Relaxed structures from a DFT study of interstitial O near the interface of Al2SiO5 on GaN(0001)

They can include metastable forms and reference structures, such as a clean host or a free molecule. Learned potentials proposed many of the starting structures, and made any amorphous part.

A periodic cell (Al30Ga75H4N75O77Si15, charge -2), relaxed in r2SCAN:
276
Lattice="11.4785 0 0 -0.4415 11.47 0 0.5053 -0.5656 23.5528" pbc="T T T"
N 3.58 0.926 0.03
N 2.687 3.957 0.031
N 0.994 10.115 0.037
N 0.474 1.653 0.062
N 8.053 5.537 0.075
N 10.279 7.822 0.052
N 7.23 8.59 0.053
N 9.383 10.851 0.09
Ga 8.454 0.692 0.533
Ga 5.381 1.488 0.493
Ga 4.515 4.494 0.531
Ga 3.638 7.545 0.518
Ga 7.557 3.724 0.573
Ga 1.376 5.273 0.572
Ga 9.861 5.982 0.609
Ga 5.84 9.817 0.576
Ga 2.814 10.554 0.604
Ga 2.251 2.214 0.713
Ga 10.697 2.991 0.671
Ga 6.666 6.806 0.659
Ga 0.589 8.3 0.673
Ga 8.936 9.053 0.739
Ga -0.323 11.366 0.733
N 4.593 4.405 2.428
N 3.626 7.666 2.426
N 8.473 0.667 2.502
N 5.406 1.411 2.47
N 7.619 3.721 2.526
N 1.291 5.264 2.454
N 5.861 9.878 2.532
N 2.296 2.219 2.63
N 10.682 2.948 2.604
N 9.784 6.034 2.565
N 6.68 6.792 2.602
N 0.571 8.308 2.6
N 2.745 10.641 2.558
N -0.341 11.369 2.647
N 8.944 9.082 2.65
Ga 5.844 3.202 3.145
Ga 6.715 0.17 3.183
Ga 3.633 0.944 3.205
Ga 8.915 2.45 3.188
Ga 2.77 4.097 3.233
Ga 11.112 4.758 3.197
Ga 8.014 5.528 3.197
Ga 4.832 6.245 3.224
Ga 10.289 7.798 3.242
Ga 7.143 8.563 3.219
Ga 4.074 9.352 3.159
Ga 1.006 10.085 3.248
Ga 9.357 10.878 3.236
Ga 0.55 1.7 3.267
Ga 1.95 6.973 3.269
O 3.184 5.754 4.012
N 6.715 0.177 5.149
N 8.926 2.463 5.149
N 5.831 3.227 5.116
N 4.072 9.323 5.136
N 3.635 0.881 5.172
N 0.518 1.672 5.217
N 11.17 4.758 5.154
N 8.093 5.52 5.161
N 10.243 7.842 5.198
N 7.174 8.613 5.176
N 0.97 10.142 5.205
N 9.358 10.892 5.186
N 2.715 3.819 5.292
N 5.108 6.324 5.264
N 1.766 7.162 5.304
Ga 4.474 4.539 5.73
Ga 11.557 -0.089 5.844
Ga 8.477 0.691 5.799
Ga 5.38 1.459 5.775
Ga 10.702 2.988 5.787
Ga 7.589 3.744 5.761
Ga 1.501 5.276 5.753
Ga 9.859 6.033 5.781
Ga 6.798 6.819 5.831
Ga 3.638 7.504 5.761
Ga 8.919 9.11 5.808
Ga 5.817 9.85 5.79
Ga 2.758 10.575 5.819
Ga 2.295 2.113 5.875
Ga 0.503 8.389 5.889
N 5.38 1.458 7.738
N 7.605 3.735 7.731
N 4.509 4.509 7.734
N 9.849 6.042 7.74
N 11.559 -0.096 7.825
N 8.498 0.687 7.76
N 10.7 2.979 7.754
N 1.445 5.273 7.755
N 6.749 6.81 7.788
N 3.651 7.559 7.754
N 8.931 9.102 7.776
N 5.827 9.867 7.758
N 2.747 10.599 7.804
N 2.297 2.159 7.855
N 0.546 8.383 7.854
Ga 6.715 0.196 8.345
Ga 8.074 5.529 8.325
Ga 3.647 0.899 8.43
Ga 0.511 1.691 8.423
Ga 8.938 2.477 8.373
Ga 5.819 3.252 8.351
Ga 2.758 3.993 8.365
Ga 11.174 4.763 8.355
Ga 4.957 6.279 8.378
Ga 1.892 7.06 8.373
Ga 10.265 7.829 8.396
Ga 7.161 8.593 8.39
Ga 4.07 9.31 8.427
Ga 9.347 10.869 8.446
Ga 0.989 10.149 8.503
N 6.716 0.23 10.277
N 8.95 2.49 10.347
N 5.82 3.264 10.311
N 11.173 4.756 10.324
N 8.085 5.547 10.258
N 1.903 7.059 10.332
N 10.302 7.819 10.343
N 7.148 8.579 10.335
N 3.644 0.906 10.409
N 0.495 1.69 10.396
N 2.746 4 10.362
N 4.947 6.26 10.363
N 4.075 9.3 10.394
N 9.309 10.858 10.44
N 0.981 10.179 10.534
Ga 7.599 3.796 10.849
Ga 5.406 1.47 10.934
Ga 2.29 2.205 10.882
Ga 1.447 5.301 10.947
Ga 9.839 6.04 10.864
Ga 6.72 6.779 10.888
Ga 5.844 9.89 10.907
Ga 8.439 0.718 10.98
Ga 10.697 3.012 10.986
Ga 4.503 4.509 11.026
Ga 0.591 8.32 10.953
Ga 8.907 9.022 11.044
Ga 11.482 -0.062 11.085
Ga 3.65 7.52 11.109
Ga 2.824 10.587 11.135
H 9.004 8.663 12.527
O 6.029 10.367 12.616
O 7.573 3.852 12.702
O 9.8 5.693 12.719
O 6.85 6.432 12.687
O 5.451 1.83 12.796
O 2.233 2.112 12.755
O 0.978 8.179 12.779
O 11.078 0.393 12.946
O 8.348 1.113 12.855
O 11.099 3.174 12.905
O 4.169 4.18 12.912
O 1.204 5.468 12.863
O 3.586 7.097 12.902
O 3.328 10.422 12.904
Al 7.1 2.287 13.4
Al 0.62 1.798 13.521
Al 11.159 4.854 13.48
Al 8.193 5.448 13.505
Al 3.867 2.264 13.6
Al 2.154 6.693 13.781
Al 9.499 0.239 13.94
O 8.145 10.138 14.042
Si 6.457 10.108 14.107
Si 0.561 8.842 14.197
Al 6.359 7.068 14.288
Si 4.276 4.791 14.44
O 1.331 10.239 14.434
Si 2.88 10.812 14.383
O 10.503 8.901 14.487
O 3.465 0.911 14.638
O 8.133 7.067 14.632
O 5.954 8.677 14.639
O 8.735 4.506 14.892
O 5.558 5.625 14.85
Al 8.84 8.666 14.859
O 7.065 2.439 15.064
O 4.074 3.279 15.133
O 2.953 5.545 15.097
O 1.171 7.572 15.105
O 6.462 -0.252 15.163
O 0.797 1.738 15.196
O 11.201 5.277 15.252
O 9.715 0.814 15.526
O 3.548 10.292 15.849
Si 9.773 4.785 16.016
Al 0.105 6.773 16.443
O 8.66 9.288 16.428
Al 1.036 0.803 16.565
Si 6.629 2.444 16.559
Al 5.611 -0.339 16.659
Al 3.577 2.432 16.745
O 5.252 1.544 16.819
O 10.144 3.393 16.815
O 1.807 3.529 16.936
O 9.712 6.137 16.949
O 0.755 10.562 16.866
Al 2.806 5.081 16.962
Al 9.468 1.465 17.076
O 6.604 3.896 17.211
O 2.663 0.984 17.297
O 1.469 6.192 17.421
O 11.164 8.151 17.435
Al 2.655 10.653 17.397
O 7.696 1.552 17.475
Al 0.271 3.244 17.67
O 3.89 6.62 17.682
O 6.722 6.793 17.707
O 4.01 3.904 17.754
Si 8.152 9.727 17.841
O 6.534 10.142 17.755
O 11.335 1.402 17.879
Si 0.39 9.434 17.99
Al 8.438 6.736 18.229
O 2.029 9.073 18.209
O 4.211 10.831 18.218
O 9.347 -0.253 18.274
Si 5.332 6.905 18.503
Al 2.414 7.337 18.461
Al 5.569 4.081 18.594
O 8.446 8.45 18.808
O 11.333 4.093 19.128
O 9.196 2.506 19.172
O 8.831 5.273 19.226
O 4.966 8.316 19.232
Al 5.443 10.071 19.212
O 11.238 10.226 19.208
Al 10.744 0.185 19.261
Al 7.564 1.708 19.352
O 5.399 5.593 19.524
O 6.224 2.802 19.607
Si 9.756 4.027 19.579
O 7.079 0.083 19.972
O 2.035 6.955 20.052
O 10.673 0.906 20.92
O 5.343 10.018 21.063
O 10.085 3.718 21.201
O 1.725 -0.398 21.298
O 7.748 2.019 21.254
O 1.421 2.542 21.259
O 2.308 4.72 21.259
O 9.365 7.312 21.285
O 6.352 7.505 21.321
O 2.92 9.037 21.334
O 8.035 9.845 21.331
O 4.623 2.655 21.355
O 11.657 5.971 21.405
O 4.065 6.678 21.447
O 0.229 8.615 21.442
Si 6.269 2.94 21.475
Al 0.431 4.209 21.513
O 6.724 4.484 21.452
Al 5.686 5.876 21.508
Si 2.447 6.342 21.48
Al 4.601 8.443 21.533
Si 6.75 10.787 21.479
Al 9.461 2.097 21.65
Al 7.919 8.134 21.718
Al 0.845 0.98 21.768
Al 3.047 3.202 21.754
Si 10.852 7.286 21.847
Si 1.51 9.565 21.82
H 4.028 0.362 22.563
H 8.498 4.985 22.609
H 9.892 10.21 22.624
N 7.181 -0.347 23.243
N 6.336 2.661 23.342
N 2.301 6.515 23.309
N 11.644 4.132 23.439
N 9.461 1.905 23.49
N 5.469 5.712 23.478
N 4.631 8.757 23.456

A periodic cell (Al30Ga75H4N75O77Si15), relaxed in r2SCAN:
276
Lattice="11.4785 0 0 -0.4415 11.47 0 0.5053 -0.5656 23.5528" pbc="T T T"
N 3.587 0.922 0.01
N 0.453 1.67 0.038
N 10.268 7.852 0.044
N 7.226 8.614 0.039
N 0.985 10.152 0.029
N 2.678 3.976 0.075
N 8.05 5.558 0.07
N 9.372 10.878 0.076
Ga 8.449 0.727 0.506
Ga 5.376 1.501 0.503
Ga 4.514 4.528 0.541
Ga 1.365 5.336 0.531
Ga 3.624 7.539 0.528
Ga 2.232 2.177 0.645
Ga 10.682 3.018 0.633
Ga 7.56 3.738 0.555
Ga 9.856 6.01 0.584
Ga 6.68 6.836 0.621
Ga 0.566 8.349 0.638
Ga 5.837 9.839 0.564
Ga 2.809 10.559 0.592
Ga 8.926 9.086 0.716
Ga -0.342 11.391 0.714
N 1.355 5.369 2.448
N 8.468 0.694 2.485
N 5.392 1.448 2.485
N 7.59 3.741 2.517
N 4.518 4.504 2.517
N 9.797 6.055 2.547
N 3.602 7.558 2.526
N 5.838 9.883 2.529
N 2.29 2.186 2.574
N 10.695 2.996 2.584
N 6.701 6.814 2.579
N 0.542 8.361 2.572
N 8.935 9.111 2.633
N 2.755 10.623 2.552
N -0.349 11.4 2.633
Ga 2.707 4.037 2.921
Ga 6.714 0.187 3.174
Ga 3.645 0.934 3.218
Ga 0.538 1.722 3.25
Ga 8.916 2.475 3.172
Ga 5.822 3.225 3.186
Ga 11.125 4.794 3.187
Ga 8.027 5.529 3.174
Ga 4.927 6.281 3.172
Ga 1.857 7.078 3.204
Ga 10.26 7.825 3.219
Ga 7.147 8.594 3.202
Ga 4.072 9.336 3.176
Ga 0.999 10.133 3.231
Ga 9.35 10.905 3.223
O 2.235 4.436 4.694
N 6.75 0.152 5.136
N 8.987 2.444 5.13
N 5.969 3.17 5.136
N 11.043 4.8 5.146
N 8.017 5.524 5.137
N 4.937 6.247 5.136
N 4.093 9.286 5.141
N 3.697 0.79 5.169
N 0.579 1.703 5.202
N 3.224 3.515 5.215
N 1.828 7.154 5.164
N 10.253 7.842 5.173
N 7.159 8.58 5.157
N 0.988 10.148 5.184
N 9.377 10.888 5.171
Ga 11.574 -0.078 5.836
Ga 8.502 0.685 5.796
Ga 5.424 1.421 5.782
Ga 10.73 2.988 5.79
Ga 7.679 3.714 5.777
Ga 4.697 4.46 5.834
Ga 1.217 5.474 5.832
Ga 9.75 6.068 5.78
Ga 6.693 6.798 5.772
Ga 3.634 7.522 5.798
Ga 0.522 8.401 5.831
Ga 8.917 9.106 5.797
Ga 5.835 9.847 5.79
Ga 2.782 10.533 5.832
Ga 2.368 2.011 5.883
N 8.513 0.678 7.75
N 5.397 1.443 7.738
N 10.722 2.966 7.744
N 7.635 3.721 7.735
N 1.447 5.259 7.72
N 9.837 6.035 7.728
N 6.714 6.789 7.726
N 3.654 7.536 7.747
N 5.834 9.853 7.748
N 11.573 -0.11 7.805
N 2.316 2.138 7.841
N 4.563 4.503 7.777
N 0.57 8.348 7.788
N 8.936 9.087 7.754
N 2.76 10.577 7.801
Ga 2.786 3.969 8.343
Ga 8.059 5.525 8.323
Ga 6.733 0.179 8.35
Ga 3.67 0.877 8.443
Ga 0.528 1.675 8.425
Ga 8.961 2.46 8.385
Ga 5.86 3.219 8.39
Ga 11.154 4.746 8.37
Ga 4.963 6.272 8.429
Ga 1.902 7.052 8.402
Ga 10.277 7.818 8.376
Ga 7.164 8.569 8.37
Ga 4.084 9.299 8.438
Ga 9.358 10.855 8.437
Ga 0.998 10.126 8.489
N 8.084 5.54 10.249
N 6.727 0.211 10.274
N 8.964 2.478 10.347
N 5.835 3.243 10.332
N 2.753 3.991 10.337
N 11.178 4.746 10.316
N 1.907 7.04 10.331
N 10.315 7.804 10.314
N 7.155 8.556 10.31
N 3.658 0.89 10.409
N 0.508 1.677 10.383
N 4.951 6.25 10.383
N 4.083 9.28 10.391
N 9.321 10.843 10.421
N 0.989 10.157 10.506
Ga 2.302 2.192 10.88
Ga 7.615 3.784 10.866
Ga 9.841 6.031 10.866
Ga 6.729 6.769 10.909
Ga 5.857 9.869 10.905
Ga 8.452 0.701 10.975
Ga 5.422 1.445 10.957
Ga 10.709 2.996 10.993
Ga 4.51 4.49 11.041
Ga 1.451 5.281 10.961
Ga 0.591 8.308 10.956
Ga 8.917 9.006 11.022
Ga 11.495 -0.078 11.072
Ga 3.652 7.51 11.131
Ga 2.829 10.569 11.135
H 9.017 8.636 12.501
O 6.023 10.347 12.611
O 2.242 2.095 12.746
O 7.587 3.83 12.712
O 9.802 5.674 12.713
O 6.85 6.405 12.695
O 8.357 1.085 12.843
O 5.464 1.81 12.811
O 0.969 8.169 12.767
O 11.096 0.37 12.923
O 11.106 3.156 12.895
O 4.164 4.159 12.917
O 1.196 5.446 12.864
O 3.577 7.071 12.909
O 3.321 10.396 12.899
Al 7.119 2.261 13.414
Al 0.628 1.78 13.519
Al 11.15 4.831 13.498
Al 8.201 5.429 13.519
Al 3.871 2.237 13.606
Al 2.153 6.658 13.797
Al 9.513 0.192 13.905
O 8.147 10.101 14.022
Si 6.459 10.084 14.102
Si 0.557 8.821 14.191
Al 6.357 7.043 14.299
Si 4.276 4.765 14.45
O 1.333 10.21 14.443
Si 2.878 10.786 14.384
O 10.497 8.881 14.479
O 3.465 0.885 14.635
O 8.134 7.035 14.635
O 5.952 8.654 14.634
O 8.762 4.478 14.894
O 5.558 5.599 14.856
Al 8.838 8.637 14.857
O 7.113 2.413 15.081
O 4.082 3.251 15.138
O 2.947 5.512 15.105
O 1.164 7.547 15.092
O 6.475 -0.27 15.158
O 0.802 1.748 15.193
O 11.202 5.254 15.271
O 9.737 0.775 15.483
O 3.554 10.278 15.851
Si 9.774 4.768 16.041
Al 0.097 6.769 16.439
O 8.635 9.25 16.425
Al 5.614 -0.363 16.65
Al 1.063 0.849 16.581
Si 6.671 2.449 16.573
O 5.302 1.534 16.836
Al 3.632 2.416 16.758
O 10.117 3.393 16.887
O 0.758 10.601 16.877
Al 9.49 1.388 17.03
O 1.766 3.53 16.998
Al 2.778 5.061 16.971
O 9.706 6.132 16.959
O 6.615 3.903 17.219
O 2.691 0.997 17.304
O 1.459 6.196 17.424
O 11.159 8.169 17.401
Al 2.657 10.657 17.395
O 7.761 1.602 17.516
Al 0.24 3.259 17.745
O 4.013 3.905 17.746
O 3.889 6.628 17.685
O 6.71 6.804 17.71
Si 8.142 9.718 17.834
O 6.529 10.145 17.752
O 11.314 1.407 17.897
Si 0.388 9.445 17.971
O 9.359 -0.262 18.24
Al 8.428 6.753 18.22
O 2.024 9.079 18.193
O 4.21 10.829 18.217
Al 2.411 7.348 18.439
Si 5.322 6.919 18.507
Al 5.568 4.096 18.59
O 8.434 8.46 18.826
O 11.314 4.101 19.223
Al 5.44 10.081 19.216
O 11.235 10.208 19.211
Al 10.742 0.163 19.257
O 8.808 5.312 19.251
O 4.966 8.323 19.262
Al 7.532 1.723 19.373
O 9.155 2.538 19.396
O 5.395 5.604 19.535
O 6.195 2.82 19.629
Si 9.723 4.082 19.657
O 7.077 0.08 19.957
O 2.049 6.98 20.039
O 10.667 0.911 20.907
O 5.34 10.034 21.084
O 1.74 -0.364 21.284
O 7.661 1.973 21.326
O 1.41 2.57 21.272
O 10.056 3.808 21.285
O 2.312 4.741 21.284
O 9.369 7.321 21.281
O 6.348 7.511 21.335
O 8.034 9.873 21.342
O 4.599 2.634 21.402
O 0.233 6.023 21.427
O 0.225 8.654 21.443
O 2.922 9.049 21.354
Si 6.235 2.938 21.498
Al 0.423 4.237 21.486
O 6.695 4.481 21.486
Al 5.673 5.884 21.485
Si 2.426 6.371 21.47
O 4.055 6.686 21.471
Al 4.603 8.445 21.525
Si 6.744 10.813 21.48
Al 9.421 2.134 21.563
Al 0.825 0.998 21.74
Al 7.92 8.155 21.691
Al 3.034 3.218 21.773
Si 10.856 7.322 21.836
Si 1.512 9.6 21.805
H 4.059 0.344 22.542
H 8.509 4.995 22.602
H 9.882 10.239 22.61
N 7.168 -0.335 23.256
N 2.298 6.555 23.321
N 9.453 1.933 23.444
N 6.31 2.691 23.401
N 11.653 4.17 23.446
N 5.464 5.73 23.505
N 4.62 8.741 23.49

A periodic cell (Al30Ga75H4N75O77Si15), relaxed in r2SCAN:
276
Lattice="11.4785 0 0 -0.4415 11.47 0 0.5053 -0.5656 23.5528" pbc="T T T"
N 3.608 0.927 0.032
N 8.129 5.54 0.012
N 10.307 7.851 0.048
N 1.02 10.137 0.032
N 0.492 1.668 0.055
N 2.713 3.962 0.07
N 9.409 10.887 0.062
Ga 8.478 0.729 0.493
Ga 5.404 1.496 0.498
Ga 7.592 3.741 0.537
Ga 4.525 4.5 0.542
Ga 6.778 6.848 0.504
Ga 3.647 7.549 0.497
Ga 5.871 9.835 0.542
Ga 10.708 3.004 0.648
Ga 1.445 5.295 0.636
Ga 9.911 6.008 0.601
Ga 2.841 10.557 0.592
Ga 2.264 2.196 0.693
Ga 0.607 8.333 0.656
Ga 8.963 9.095 0.697
Ga -0.304 11.383 0.712
N 6.843 6.84 2.43
N 8.482 0.692 2.476
N 5.411 1.45 2.482
N 7.612 3.75 2.508
N 4.528 4.486 2.516
N 3.627 7.57 2.497
N 5.864 9.876 2.516
N 2.31 2.196 2.615
N 10.704 2.979 2.593
N 1.457 5.292 2.588
N 9.869 6.04 2.555
N 0.591 8.329 2.587
N 8.981 9.115 2.614
N 2.777 10.613 2.557
N -0.323 11.38 2.628
Ga 5.025 6.306 2.869
Ga 6.726 0.184 3.164
Ga 3.655 0.923 3.198
Ga 0.545 1.701 3.25
Ga 8.92 2.473 3.171
Ga 5.846 3.24 3.164
Ga 2.777 4.005 3.224
Ga 11.17 4.764 3.214
Ga 8.081 5.539 3.151
Ga 10.296 7.822 3.221
Ga 7.191 8.596 3.169
Ga 4.098 9.327 3.176
Ga 1.019 10.111 3.238
Ga 9.37 10.907 3.214
Ga 1.915 7.052 3.26
O 5.597 6.468 4.646
N 6.711 0.171 5.13
N 8.906 2.464 5.13
N 5.818 3.233 5.13
N 8.143 5.506 5.123
N 7.216 8.66 5.136
N 4.061 9.323 5.148
N 3.626 0.914 5.162
N 0.505 1.671 5.195
N 2.655 3.889 5.173
N 11.156 4.735 5.16
N 4.314 6.101 5.203
N 1.74 7.075 5.199
N 10.237 7.84 5.173
N 0.981 10.123 5.191
N 9.371 10.915 5.163
Ga 11.565 -0.093 5.838
Ga 8.471 0.691 5.79
Ga 5.388 1.441 5.78
Ga 2.264 2.147 5.83
Ga 10.673 2.967 5.788
Ga 7.589 3.749 5.763
Ga 4.401 4.361 5.841
Ga 1.427 5.252 5.804
Ga 9.879 6.028 5.779
Ga 6.982 6.878 5.793
Ga 0.495 8.361 5.845
Ga 8.95 9.147 5.797
Ga 5.822 9.848 5.786
Ga 2.751 10.61 5.826
Ga 3.475 7.617 5.866
N 8.481 0.679 7.745
N 5.367 1.446 7.732
N 10.68 2.968 7.743
N 7.583 3.726 7.721
N 9.822 6.035 7.728
N 6.687 6.787 7.687
N 5.805 9.856 7.743
N 11.547 -0.107 7.807
N 2.278 2.178 7.802
N 4.472 4.454 7.782
N 1.422 5.264 7.759
N 3.593 7.582 7.799
N 0.537 8.359 7.802
N 8.912 9.091 7.755
N 2.73 10.608 7.796
Ga 6.702 0.183 8.347
Ga 8.041 5.518 8.313
Ga 3.625 0.911 8.425
Ga 0.497 1.683 8.412
Ga 8.919 2.466 8.376
Ga 5.813 3.222 8.387
Ga 2.716 3.979 8.425
Ga 11.137 4.748 8.37
Ga 4.902 6.262 8.354
Ga 1.847 7.05 8.423
Ga 10.25 7.822 8.384
Ga 7.133 8.58 8.366
Ga 9.331 10.862 8.439
Ga 4.05 9.331 8.455
Ga 0.973 10.133 8.491
N 8.054 5.541 10.235
N 6.694 0.214 10.272
N 8.93 2.481 10.34
N 5.803 3.248 10.329
N 11.146 4.745 10.322
N 4.919 6.247 10.335
N 10.284 7.808 10.322
N 7.123 8.556 10.3
N 3.622 0.903 10.397
N 0.48 1.681 10.376
N 2.714 3.991 10.389
N 1.868 7.042 10.351
N 4.054 9.295 10.403
N 9.289 10.847 10.419
N 0.962 10.162 10.511
Ga 2.267 2.189 10.904
Ga 7.583 3.786 10.86
Ga 9.811 6.032 10.864
Ga 6.69 6.766 10.884
Ga 5.829 9.873 10.907
Ga 8.419 0.705 10.971
Ga 5.388 1.451 10.952
Ga 10.677 2.996 10.991
Ga 4.483 4.498 11.041
Ga 1.41 5.288 10.984
Ga 0.561 8.315 10.969
Ga 8.884 9.009 11.02
Ga 11.466 -0.074 11.067
Ga 3.625 7.508 11.111
Ga 2.8 10.582 11.139
H 8.975 8.653 12.501
O 6.019 10.342 12.611
O 7.557 3.831 12.708
O 9.774 5.674 12.71
O 6.821 6.41 12.674
O 8.332 1.082 12.84
O 5.438 1.806 12.811
O 2.215 2.081 12.765
O 0.954 8.175 12.778
O 11.069 0.366 12.92
O 11.081 3.153 12.898
O 4.149 4.157 12.917
O 1.167 5.45 12.882
O 3.56 7.064 12.893
O 3.305 10.434 12.903
Al 7.095 2.259 13.413
Al 0.596 1.774 13.529
Al 11.119 4.83 13.502
Al 8.17 5.432 13.511
Al 3.851 2.238 13.614
Al 2.139 6.663 13.797
Al 9.487 0.181 13.898
O 8.124 10.091 14.042
Si 6.436 10.079 14.107
Si 0.541 8.825 14.204
Al 6.332 7.049 14.279
Si 4.268 4.766 14.446
O 1.318 10.216 14.447
Si 2.861 10.798 14.393
O 10.48 8.885 14.488
O 8.107 7.038 14.619
O 5.917 8.653 14.635
O 3.445 0.896 14.663
O 5.555 5.597 14.845
O 8.744 4.482 14.881
Al 8.823 8.629 14.868
O 7.098 2.407 15.082
O 4.078 3.256 15.141
O 2.945 5.521 15.103
O 1.149 7.548 15.103
O 6.453 -0.272 15.159
O 0.768 1.729 15.203
O 11.186 5.246 15.277
O 9.715 0.752 15.476
O 3.539 10.276 15.854
Si 9.751 4.758 16.035
Al 0.093 6.753 16.45
O 8.629 9.21 16.45
Al 1.05 0.809 16.574
Si 6.658 2.447 16.575
Al 5.599 -0.36 16.654
O 5.29 1.532 16.844
Al 3.601 2.411 16.756
O 10.1 3.362 16.845
O 0.747 10.566 16.881
Al 9.486 1.391 17.014
O 1.786 3.512 16.954
Al 2.785 5.056 16.966
O 9.686 6.115 16.962
O 6.604 3.903 17.216
O 2.672 0.977 17.309
O 1.466 6.183 17.427
O 11.152 8.139 17.433
Al 2.647 10.64 17.404
O 7.763 1.611 17.517
Al 0.243 3.239 17.678
O 3.896 6.626 17.685
O 6.712 6.795 17.73
O 4.005 3.897 17.757
O 6.526 10.138 17.758
O 11.306 1.391 17.879
Si 8.138 9.707 17.85
Si 0.382 9.421 17.989
O 9.355 -0.274 18.245
Al 8.43 6.743 18.237
O 2.02 9.062 18.207
O 4.203 10.818 18.22
Al 2.415 7.332 18.449
Si 5.322 6.914 18.519
Al 5.562 4.091 18.593
O 8.422 8.452 18.856
O 11.323 4.116 19.124
Al 5.44 10.082 19.219
O 11.234 10.201 19.22
Al 10.744 0.158 19.255
O 8.828 5.309 19.275
O 4.964 8.316 19.28
Al 7.55 1.735 19.372
O 9.179 2.542 19.41
O 5.384 5.596 19.545
O 6.212 2.828 19.632
Si 9.774 4.087 19.641
O 7.073 0.1 19.952
O 2.087 6.96 20.053
O 10.695 0.905 20.905
O 5.372 10.028 21.08
O 1.762 -0.37 21.293
O 7.692 1.979 21.325
O 1.431 2.565 21.292
O 10.148 3.802 21.267
O 2.352 4.721 21.296
O 9.42 7.317 21.269
O 6.384 7.498 21.317
O 2.952 9.054 21.343
O 8.068 9.899 21.304
O 4.627 2.598 21.407
O 0.265 8.644 21.439
Al 9.458 2.139 21.542
Si 6.257 2.93 21.499
O 6.705 4.476 21.491
Al 5.69 5.879 21.482
O 0.295 6.015 21.459
Si 2.441 6.348 21.492
O 4.074 6.684 21.504
Al 4.628 8.443 21.506
Si 6.769 10.825 21.467
Al 0.483 4.228 21.571
Al 7.963 8.173 21.627
Al 0.848 0.99 21.754
Al 3.066 3.196 21.779
Si 10.899 7.316 21.844
Si 1.545 9.594 21.808
H 8.642 4.951 22.546
H 4.063 0.361 22.564
H 9.917 10.252 22.596
N 7.198 -0.334 23.244
N 9.487 1.937 23.431
N 6.34 2.685 23.4
N 2.33 6.52 23.358
N 11.723 4.166 23.509
N 5.505 5.721 23.529
N 7.78 8.081 23.53
N 4.652 8.748 23.473
